DFT results

[PET-MAD-S 1.6 (machine-learned potential)] Ca2Zn3Ga4Si in C222, Hg substituting for Ga (site 2 of 3), 1 in 12: substitution energy = 0.37 eV
[mBEEF] SrTa4O11 in P6322, V substituting for Ta (site 2 of 2), 1 in 8 (remark: doubtful: it includes the strain energy of another functional's geometry): substitution energy = 2.57 eV
[HSE] triclinic bismuth tantalate, ruthenium incorporated on the bismuth sublattice (RuBi) (site 2 of 2), 1 out of 4: substitution energy = 2.21 eV
[r2SCAN+SOC] Zn2Si2PAs3 in C2, germanium incorporated on the phosphorus sublattice (GeP), 1 out of 4: substitution energy = 1.65 eV
[AM05] YZrZn in Cmcm, Hf substituting for Zr, 1 in 12 (remark: doubtful: it includes the strain energy of another functional's geometry): substitution energy = 0.08 eV
[r²SCAN] Mg3Y2Si3N8 in Pm, Sn substituting for Si (site 2 of 2), 1 in 6: substitution energy = 3.70 eV
[r2SCAN+SOC] Zr3GeN in Cmcm, scandium incorporated on the zirconium sublattice (ScZr) (14-fold site), 1 out of 18: substitution energy = 0.14 eV
[HSE] scandium rhodium nickel boride ScRh2NiB in P4/mmm, cobalt incorporated on the rhodium sublattice (CoRh), 1 out of 12 (remark: doubtful: it includes the strain energy of another functional's geometry): substitution energy = 1.79 eV
[r2SCAN+D3(BJ)] niobium diselenide in P63/mmc, hafnium incorporated on the niobium sublattice (HfNb) (site 1 of 2), 1 out of 12: substitution energy = -1.31 eV
[GGA-PBEsol] Ti6MnIn2 intermetallic in P-62m, mercury incorporated on the indium sublattice (HgIn), 1 out of 6: substitution energy = 0.32 eV
[HSE] Ni2AuSn4 intermetallic in R-3m, zinc incorporated on the gold sublattice (ZnAu), 1 out of 4 (remark: doubtful): substitution energy = 0.37 eV
[GGA-PBEsol] Ni2AgSn4 intermetallic in R-3m, manganese incorporated on the nickel sublattice (MnNi), 1 out of 8: substitution energy = 1.16 eV
[r2SCAN+D3(BJ)] SbSe in P-3m1, chlorine incorporated on the selenium sublattice (ClSe) (site 3 of 3), 1 out of 24: substitution energy = 0.06 eV
[r²SCAN] Hf4ZrCN4 in I4mm, oxygen incorporated on the nitrogen sublattice (ON) (site 1 of 4), 1 out of 20: substitution energy = -1.27 eV
[r²SCAN] Cd5ZnS4Te2 in P3m1, phosphorus incorporated on the tellurium sublattice (PTe) (site 2 of 2), 1 out of 8: substitution energy = 1.02 eV
[r2SCAN+D3(BJ)] NbSnS2Se2 in P-3m1, antimony incorporated on the tin sublattice (SbSn), 1 out of 4: substitution energy = 1.26 eV